{"compound": "clean Ru(0001) surface", "system": "surface Ru atom (bonded to 9 Ru, and to In of the adsorbate; level with the adsorbate-free surface's top heavy atom; one of 3 alike) beside the adsorbed product of the step InMe3 → InMe2* + Me*, surface concentration Γ = 0.99 nm⁻²", "method": "PBEsol ΔSCF on r2SCAN+rVV10 geometries", "remark": "its lab check passed, but had no case like this; the product may have lower forms", "E_B(Ru 3d5/2) (E_F = 0, calibrated to one experimental line) [eV]": 279.68, "Ru 3d5/2 core-level shift with respect to the substrate line [eV]": -0.31}
{"compound": "ZB GaAs", "system": "complex of a vacant As site and a vacant Ga site, charge-state-specific ground-state geometry", "method": "r2SCAN", "remark": "one charge would lose its carrier to a band", "charge-state transition level (+/0) referenced to the VBM [eV]": -0.03, "pressure coefficient of the energy separation from the VBM up to the (+1/0) level [meV/GPa]": -15, "linear pressure coefficient of E_CBM − ε(+1/0) [meV/GPa]": 126}
{"compound": "a free-standing (010) film of 7 cation layers cut from polar orthorhombic (Pca21) HfO2", "system": "polar axis c, bare", "method": "LDA on r2SCAN+rVV10 geometries", "remark": "not checked against measurements", "surface energy σ (mean of both faces) [J/m2]": 2.27, "ΔE vs. bulk monoclinic (P21/c) [meV per cation]": 580.6, "ΔE_bulk of the parent phase relative to the m-phase (P21/c) [meV per cation]": 48.6, "magnitude of the vacuum-level step across the film [eV]": 0.18}
{"compound": "gaseous RhFCl⁻", "system": "triplet, anion of: chlorofluororhodium", "method": "PBE0-D3(BJ)//ωB97X-D3(BJ)", "remark": "the singlet is spin-contaminated, so the true gap is probably about twice this", "E_el(S = 0) − E_el(S = 1) [eV]": 0.42}
{"compound": "β-Si3N4", "system": "complex of a C dopant on a N site and a C dopant on a Si site, charge +2, spin 1/2, on the N site with 3 Si at a mean 1.73 Å, about Cs symmetry, nucleus: N with 1 C at 1.44 Å and 2 Si at 1.74 Å, 1.44 Å from the atom with the most spin", "method": "DD-PBE0 on HSE06 geometries", "isotropic ¹⁴N hfcc [MHz]": -6.29, "dipolar hyperfine coupling T of ¹⁴N (A∥ = A_iso + 2T) [MHz]": 2.18, "¹⁴N nuclear quadrupole coupling constant [MHz]": -3.97, "spin density integrated over the atom's Voronoi cell [electrons]": 0.036}
{"compound": "amorphous oxide of In and Ga in the atomic ratio 1:2", "system": "O atom (bonded to 2 In and 2 Ga; 3.49 Å from the defect) at interstitial H (charge -1; as a hydroxyl; nearest metals Ga at 2.5 Å, In at 2.6 Å, Ga at 2.7 Å, In at 2.7 Å and In at 3.5 Å)", "method": "r2SCAN", "remark": "not checked against measurements; a learned potential made the glass; metals trap two of the electrons, and in HSE06 such forms are almost never as stable as charge +1; includes a lasting rearrangement of the glass; without the cell's charged background, about 0.2 eV higher per unit of positive charge; with the core hole its sign may differ", "initial-state oxygen 1s core-electron binding energy minus its mean value in the film without defects [eV]": 0.50, "O 1s binding energy shift in the initial-state approximation, relative to the same atom without the defect [eV]": 0.00}
{"compound": "rearranged form of α-cristobalite SiO2(101) with NH2", "system": "surface unit cell of 1.63 nm²", "method": "r2SCAN+rVV10", "remark": "the surface is metastable, as it has a lower form", "valence band maximum of the slab's upper half relative to vacuum [eV]": -5.96, "LUMO level of the upper half of the slab relative to vacuum [eV]": -0.47}
{"compound": "a-In–Ga–Zn–O with cation ratio In:Ga:Zn = 1:2:1", "system": "O atom (bonded to 2 Ga and 1 Zn at 1.80 to 1.95 Å), quenched sample no. 3, free of defects", "method": "HSE06 on r2SCAN geometries", "remark": "such values missed their lab check; a learned potential made the glass", "¹⁷O quadrupolar coupling constant C_Q [MHz]": 5.37}
{"compound": "hydroxylated MgO(111), with 13.1 bridging OH per nm²", "system": "Mg atom (in C5H5Mg; bonded to 5 C, and to 3 O of the surface) of the adsorbed product of the step O-H* + MgCp2 → O-Mg(C5H5)* + CpH, coverage 1.09 per nm²", "method": "r2SCAN on r2SCAN+rVV10 geometries", "remark": "the product may have lower forms", "ground-state Bader charge of Mg [e]": 1.66, "atoms-in-molecules (AIM) charge on Mg with the core vacancy present and its charge counted [e]": 2.22, "number of electrons gained by the adsorbate on core-hole formation from Bader analysis, which overestimates the charge transfer": 0.23}
{"compound": "a-InGaZnO4 (low density, 5.53 g/cc)", "system": "O atom (bonded to 2 Ga and 1 Zn; 3.26 Å from the defect) at interstitial H (charge -1; as H on metal; nearest metals Zn at 1.6 Å, Zn at 2.0 Å, Zn at 2.6 Å, Ga at 3.1 Å and Ga at 3.2 Å)", "method": "r2SCAN", "remark": "not checked against measurements; a learned potential made the glass; usually not the lowest form at this charge; without the cell's charged background, about 0.2 eV higher per unit of positive charge; with the core hole its sign may differ", "initial-state oxygen 1s core-electron binding energy minus its mean value in the film without defects [eV]": -0.81, "O 1s binding energy shift in the initial-state approximation, relative to the same atom without the defect [eV]": -0.03}
{"compound": "gas-phase reaction MoOF4 + SiH3NHSiH3 → MoO(N(SiH3)2)F3 + HF", "system": "second reactant: a molecular model of an imide bridge; surface modeled: silicon nitride", "method": "transition-state theory with Eckart tunneling on r2SCAN-D4//ωB97X-D3(BJ) (ωB97X-V for some structures)", "remark": "not checked against measurements", "log10 of the high-pressure-limit rate constant (cm³ molecule⁻¹ s⁻¹) at 100 °C": -21.3, "log10 of the high-pressure-limit rate constant (cm³ molecule⁻¹ s⁻¹) at 200 °C": -20.0, "log10 of the high-pressure-limit rate constant (cm³ molecule⁻¹ s⁻¹) at 300 °C": -19.2, "log10 of the high-pressure-limit rate constant (cm³ molecule⁻¹ s⁻¹) at 400 °C": -18.5}
{"compound": "Y/Ta co-substituted Pca2₁ ZrO2 (Y on 6.25% of cation sites, Ta on 6.25% of cation sites)", "system": "single-domain (001) epitaxial film at -2% in-plane biaxial strain, single Zr28Y2Ta2O64 SQS, 1 ∥ long axis, 3 ∥ polarization defined relative to the fluorite phase", "method": "LDA", "remark": "not checked against measurements", "33 component of the piezoelectric stress tensor e [C/m2]": -1.22, "31 component of the piezoelectric stress tensor e [C/m2]": -0.62, "32 component of the piezoelectric stress tensor e [C/m2]": -1.78, "15 component of the piezoelectric stress tensor e [C/m2]": 0.02, "24 component of the piezoelectric stress tensor e [C/m2]": 0.96}